## second intermediate species formed when an aqueous H2PO4⁻ ion breaks the germanium–oxygen bond of the GeO2 model compound Ge(OH)3-OGe(OH)3, 3 further explicit waters, etchant at 1 mol/L, associative path; at this point: adduct
ωB97M-V/SMD//B3LYP-D4 results
WBI of the Ge–O bond to the leaving group: 0.30
IAO charge on the central Ge atom: 1.74 e
IAO charge on the leaving O: -0.81 e

## Ba-substituted polar orthorhombic HfO2 with Ba on 3.12% of cation sites and 1.56% of the O sites vacant to compensate it, zero stress, single Hf31BaO63 SQS, homogeneous polarization switching via Pbcm, O ions crossing the cation planes
DFT (LDA) results
remark: the same calculation in r2SCAN+rVV10 missed its lab check; real films switch at far lower fields
E_c (intrinsic, max. path slope, forward): 21.4 MV/cm
theoretical intrinsic coercivity from the steepest slope of the polarization-reversal path, backward: 19.5 MV/cm

## thermal ALD of NiSi on Ni/Si-terminated NiSi(111) from Ni(tmeda)Cl2, then SiH4, then H2, doses: 10 Pa for 2 s then 100 Pa for 10 s then 100 Pa for 10 s, with 5 s purges, tmeda: tetramethylethylenediamine
a mean-field microkinetic model on optB88-vdW//rev-vdW-DF2 (worse than guessing on published processes) results
remark: this model missed its lab check; growth from the precursor alone may be false; the model has no sink for the precursor's carbon, so any that stays limits growth; some by-products' volatility is assumed; self-limited growth, off the film's composition
net growth per cycle (GPC) of Ni at 200 °C: 2.7 atoms/nm²
net growth per cycle (GPC) of Si at 200 °C: 1.3 atoms/nm²

## NiCl2(10-14), reaction Ni(OCH3)* + Cl* → Ni vacancy + NiCl(OCH3)(g) at a top Ni atom (originally bonded to 5 Cl), 1.44 nm² cell
r2SCAN+rVV10 results
remark: not checked against measurements
desorption energy of the volatile etch product: 3.72 eV

## gas-phase dissociative electron attachment e⁻ + ZrF4(NCMe) → ZrF4⁻ + MeCN, NCMe: acetonitrile
B2GP-PLYP-D3(BJ)//ωB97X-D3(BJ) results
remark: not checked against measurements
thermochemical threshold at 0 K: 0.26 eV

## wurtzite GaN with Sc on 33.3% of the cation sites, with the dopants filling whole columns along c, stress-free, Ga32Sc16N48 cell
r2SCAN+rVV10 results
V/N_cation: 24.47 Å³
ratio of lattice constants c/a: 1.574
internal parameter u averaged over the cell: 0.3862

## amorphous mixed oxide of indium, gallium and zinc in the atomic proportions 4:2:3, Zn atom (bonded to 4 O; 3.19 Å from the defect) at an O vacancy holding one H (charge -1; as H on metal; the missing O was bonded to 2 In and 2 Zn; nearest metals Zn at 1.8 Å, Zn at 1.9 Å, In at 2.1 Å, In at 2.5 Å and Zn at 3.6 Å)
LAK on r2SCAN geometries results
remark: such values missed their lab check; a learned potential made the glass; it may ionize in a larger cell; metals trap two of the electrons, and in HSE06 such forms are almost never as stable as charge +1; the sign means little, as η is near 1
C_Q (e²qQ/h) of ⁶⁷Zn: 18.8 MHz

## a 5-atom Pd cluster on bare monoclinic HfO2(-111), lowest form found, unreacted with the surface
DFT-PBEsol results
remark: the same calculation in r2SCAN+rVV10 missed its lab check
binding energy per atom relative to isolated adatoms (positive = bound): 0.76 eV
detachment energy of one atom to an isolated adatom: 1.22 eV
E_f/atom, referenced to the bulk metal: 1.37 eV
E_b = (E_slab + n E_atom − E_cluster/slab)/n: 3.07 eV
E_frag (3 + 2 atoms, fragments adsorbed): 2.40 eV

## the gas-phase dissociation SiCl2(NCMe) → SiCl(NCMe) + Cl, NCMe: acetonitrile
CCSD(T)//ωB97X-D3(BJ) results
remark: not checked against measurements
D_0: 4.14 eV

## trigonal Ta2N [#162], F at a vacancy trap on the N sublattice, lowest-energy V_N site, F coordination: 4 Ta + 2 N, incl. E_f(V_N), μ_F from HF with H2 released, μ_N from pure N
DFT-r2SCAN results
remark: not checked against measurements
heat of solution without zero-point correction: 4.83 eV
E_sol (with ZPE): 4.80 eV

## dried amorphous SiO2 substrate with exposed, strained silicon sites and 1.4 × 10¹⁴ free OH groups per cm², C atom (bonded to 3 H and N; C-N 1.45 Å; one of 3 alike) of intact adsorbed Hf(NEtMe)4, coverage = 0.69/nm2
r2SCAN ΔSCF on r2SCAN+rVV10 geometries results
remark: its lab check passed, but had no case like this; one small patch, and a learned potential made the glass; the surface is metastable, as it has a lower form; at best metastable, as a reacted form is lower
carbon 1s ionisation energy referred to the adsorbate-free surface's vacuum level after calibration against a single measured line: 291.09 eV

## oxygen-vacancy–hydrogen complex near the interface of an amorphous SiO2 film on amorphous InGaZnO4, at a depth of 2.2 Å in amorphous InGaZnO4 from interface 1
HISS results
remark: one site in one model; one charge is only metastable; the glass itself may hold the carrier; the passivant doesn't stay bonded at the defect; includes a wider rearrangement of the stack; its depth differs with its charge; the same calculation in HSE06 missed its lab check
Fermi level above the amorphous InGaZnO4 VBM at which charge states +3 and +2 have equal formation energy: 4.51 eV

## perovskite BaTiO3 with 1 Sc and 1 Ta both substituting for Ti per 8 formula units, lowest-energy configuration found, relaxed at zero stress, space group Cm, pseudocubic axes a ≤ b ≤ c, single domain, clamped, 0 K
DFT-PBEsol results
remark: the same calculation in r2SCAN+rVV10 missed its lab check; seems to include a switch that may be irreversible; the cell is polar, so this may be a frozen ferroelectric's response
effective dielectric constant along the b axis over a ±1 MV/cm field range: 124
polarization change ΔP along b under a field of 1 MV/cm applied in the stiffer sense: 5.08 μC cm⁻²
energy-storage density W at E = 1 MV/cm (E ∥ b, stiffer polarity): 2.39 J/cm³
induced polarization ΔP at E = 1 MV/cm in the more polarizable sense of b: 16.67 μC cm⁻²
energy stored per unit volume in a 1 MV/cm field along the softer of the ±b directions: 5.74 J/cm³

## ZnInGaO4 [R3m], P on Ga's site, ordered model, charge +2, no free-carrier scattering, averaged over directions
HSE06 (partly with r2SCAN force constants) + T-matrix and Boltzmann transport results
remark: the same calculation in r2SCAN missed its lab check on dopants that give free carriers; the defect's scattering is probably a little low; the real, disordered material conducts heat much less well
κ_ph (T = 300 K, n_def = 1 × 10¹⁷ cm⁻³): 25.4 W m-1 K-1
lattice thermal conductivity at 300 K for a defect concentration of 1 × 10¹⁸ cm⁻³: 25.3 W m-1 K-1
phononic thermal conductivity at 300 K with 1 × 10¹⁹ defects per cubic centimetre: 24.8 W m-1 K-1
phonon thermal conductivity at 300 K and a defect density of 1 × 10²⁰ cm⁻³: 21.3 W m-1 K-1
lattice thermal conductivity κ_L (300 K, 1e21 defects/cm³): 12.7 W m-1 K-1

## silicon (001) (clean, 2x1 reconstruction), band of the Si-P stretch of PH2 bonded to Si (mixed with the motion of the slab's own bonds; one mode per cell) at the reacting site after the step PH3(g) → PH2* + H* (at the two atoms of one dimer (bare Si and bare Ge)), cell area 2.4 nm²
r2SCAN+rVV10 results
remark: not checked against measurements; this method's intensities are noisy on Si and Ge, and weak ones by twofold or more; the product may have lower forms
surface-normal component of the infrared intensity per cell: 2.3 km/mol

## oxygen vacancy (V_O) close to the interface between amorphous HfO2 and amorphous Al2O3, interface 2, depth 0.5 Å into a-HfO2, CN(Al) = 1, CN(Hf) = 3
DFT-r2SCAN results
remark: one site in one model; a metastable level in HSE06; not converged with the cell's size; a lower structure may be missing; the same calculation in HSE06 missed its lab check
Fermi level above the amorphous HfO2 VBM at which charge states +2 and +1 have equal formation energy: 3.50 eV